Crystal  Space group  Method  Bulk modulus [GPa]
TaMoC₂  P6̄m2  MACE-MPA-0 (machine-learned potential)  361
Zn2Ni2TiSiO8  Imm2  CHGNet 0.3.0 (machine-learned potential)  146
Zn₂Ge₂As₃P  C2  PET-OMat-S (machine-learned potential)  62
Ni₂AuSn  Fm3̄m  PBE  148